DFT results

HSE06 gives a substitutional Sb impurity at the Ga site in gallium arsenide GaAs (ground-state structure at each charge state q) a change in formation energy at a hydrostatic volume change of -1.5% (charge +2, Fermi level at the valence band top) of 108 meV, a change in formation energy at a hydrostatic volume change of +1.5% (charge +2, Fermi level at the valence band top) of -104 meV, a change in formation energy at -2% biaxial strain in the (001) plane (charge +2, Fermi level at the valence band top) of 327 meV, a change in formation energy at +2% biaxial strain in the (001) plane (charge +2, Fermi level at the valence band top) of 114 meV, a change in formation energy at -1% strain under uniaxial stress along [110] (charge +2, Fermi level at the valence band top) of 158 meV and a change in formation energy at +1% strain under uniaxial stress along [110] (charge +2, Fermi level at the valence band top) of 28 meV. DD-RSH-CAM gives a substitutional Ag impurity at the Be site in wurtzite BeO (remark: less sure for a partly filled d or f shell; the host's gap may be too wide; this method missed its lab check) a transition level above valence band (+1/0) of 2.63 eV, a transition level below conduction band (+1/0) of 9.04 eV, a transition level above valence band (0/-1) of 4.05 eV, a transition level below conduction band (0/-1) of 7.61 eV, a transition level above valence band (-1/-3) of 10.55 eV and a transition level below conduction band (-1/-3) of 1.12 eV. r²SCAN+rVV10 predicts that the etch step (*C)2(*CH)CH + NF2(g) → (*C)2(*CH)C• + NHF2(g) (NF2• taking H) on C(100)-(2×1) diamond surface bearing two H per surface dimer, one on each atom (computational cell spanning 1.01 nm² in the surface plane) (remark: charges from the smooth valence density) has a Bader charge of the reacting C atom at the transition state of -0.14 e, a Bader charge of the reacting H atom at the transition state of 0.39 e and a Bader charge of the reacting N atom at the transition state of 0.24 e. r2SCAN gives a substitutional P impurity at the O site in distorted-rutile NbO₂ (space group I4₁/a) (16f position, CN = 3 (Nb), average neighbour distance 2.04 Å) a Bader charge of the P atom (defect charge +1) of -0.96 e, a Bader charge of the P atom (defect charge 0) of -1.03 e and a Bader charge of the P atom (defect charge -1) of -0.87 e.